formula	space group	case	functional	remark	ω$_{max}$(Γ) [1/cm]
V$_2$S$_5$	C2/c	lattice fixed to that of Ta$_2$S$_5$	PET-OMat-S (machine-learned potential)	without LO-TO splitting	451
Ni$_4$CaO$_8$	R$\bar{3}$m	(0001) plane strained biaxially by +1%	r2SCAN	without LO-TO splitting	634
LaCsSe$_2$	R$\bar{3}$m	-	PET-OMAD-S (machine-learned potential)	without LO-TO splitting	139
AgAlTe2	P42/m	-	vdW-DF3-opt1	without LO-TO splitting	353
Hf$_2$Mg$_3$	R$\bar{3}$m	-	HSE06	without LO-TO splitting	242
AgBaSeF	P4/nmm	+3% strain applied along the [100] axis	r2SCAN	without LO-TO splitting	262
NbLaBa$_2$O$_6$	R$\bar{3}$	under biaxial strain of +1.6% in the (0001) plane, other dimensions fixed	r2SCAN	without LO-TO splitting	736
Al$_3$PAs$_2$	I$\bar{4}$m2	-	PBEsol	without LO-TO splitting	424
AlIn$_3$ScN$_5$	R3m	+3% strain along [1$\bar{1}$00], no Poisson relaxation	r2SCAN	without LO-TO splitting	726
Sn$_2$Au$_5$Ag	I4/mmm	-	r2SCAN	without LO-TO splitting	134
Cu$_5$Co	P4/mmm	-	PBEsol	without LO-TO splitting	269
Sr$_2$Sb$_2$O$_2$S$_3$	C2/m	under biaxial strain of +2.4% in the (001) plane, other dimensions fixed	r2SCAN	without LO-TO splitting	641